- CuGaSnTe4 (space group I-4): HSE06 average volume per atom 31.8 Å3/atom
- ZnMoN2 (space group P63/mmc): r2SCANh average volume per atom 9.8 Å3/atom